First-principles data

Q: What does PBE0 give for tantalum incorporated on the hafnium sublattice in ferroelectric orthorhombic hafnium oxide?
A: The transition level above valence band (+1/0) is 5.06 eV and the transition level above valence band (0/-1) is 5.56 eV.